Computed values

compound  case  functional  remark  result
isolated neutral Nb–Cd diatomic system  lowest electronic state found, the interaction energy over the bare nuclei's repulsion  scalar-relativistic r2SCAN  not checked against measurements  screening function (0.7 Å apart) 0.0240; screening function (0.8 Å apart) 0.0161; screening function (0.9 Å apart) 0.0110; screening function (1 Å apart) 0.00764; screening function (1.1 Å apart) 0.00544; screening function (1.2 Å apart) 0.00393
Mo(110) with 0.9 O/nm² on the terrace  etch step *MoO2 + *O → MoO3(g) (the Mo is an adatom, and takes O from the terrace), 1.12 nm² cell  r2SCAN+rVV10  not checked against measurements  activation barrier 1.08 eV; reverse barrier (from an intermediate) 0.65 eV; overall barrier (largest rise from any state to a later one, desorption included) 7.58 eV
the gas-phase dissociative ionization e⁻ + Se(SMe)2 → Se(SMe) + SMe⁺ + 2 e⁻  -  r2SCAN-D4//ωB97X-D3(BJ)  not checked against measurements  thermochemical threshold energy at 0 K 11.10 eV
amorphous mixed oxide of indium, gallium and zinc in the atomic proportions 2:1:3  O atom (bonded to 2 In, 1 Ga and 1 Zn; 3.76 Å from the defect) at interstitial H (charge +1; as a hydroxyl; nearest metals Zn at 2.3 Å, In at 2.3 Å, Zn at 2.4 Å, Ga at 2.7 Å and Zn at 3.0 Å)  DFT (r2SCAN)  such values missed their lab check; a learned potential made the glass  quadrupole coupling C_Q of ¹⁷O 3.09 MHz; field-gradient asymmetry η 0.88
bare TiN(100) slab  reaction C4H12NSi* + H2O → C4H13NOSi + H* at a full inhibitor layer of bis(dimethylamino)dimethylsilane (bound by SiMe2(NMe2)2 → SiC4H12N* + C2H6N*; 1.1 per nm²), 1.78 nm² cell, gas at 10 Pa  transition-state theory on rev-vdW-DF2//r2SCAN+rVV10  r2SCAN+rVV10 missed its lab check on layers' densities and losses; from a constrained structure, not a true saddle; its electronic state is in doubt; with estimated vibrations  log10 of the net rate per site in s⁻¹, ignoring competing reactions (150 °C) -18.2; log10 of the net rate per site in s⁻¹, ignoring competing reactions (250 °C) -14.1; log10 of the net rate per site in s⁻¹, ignoring competing reactions (350 °C) -11.3; log10 of the net rate per site in s⁻¹, ignoring competing reactions (450 °C) -9.2
Si  complex of a Si self-interstitial and a substitutional Ge impurity, charge +1, spin 1/2, about Cs symmetry, nucleus: Si with 4 Si at 2.35 to 2.37 Å, 4.48 Å from the atom with the most spin, mean of 2 alike  PBEsol on HSE06 geometries  this charge is never the stable one  net spin on the atom (in its Voronoi cell) 0.021 electrons
InGaZnO₄ in a low-density amorphous state at 5.24 g/cm³  Ga atom (bonded to 4 O at 1.79 to 1.89 Å), defect-free, quenched sample 4  DFT (r2SCAN)  such values missed their lab check; a learned potential made the glass  quadrupole coupling C_Q of ⁷¹Ga 15.5 MHz; field-gradient asymmetry η 0.78
one oxygen atom introduced into the amorphous W₄N structure  mean over cells, without zero-point energy  DFT (r2SCAN)  not checked against measurements; the glass itself settled at a site, which makes this unsure; a most stable site has a host atom moved to another place, and a lower one may have been missed; a learned potential made the glass  solution energy at the most stable site (per atom, from triplet O2 gas) -2.81 eV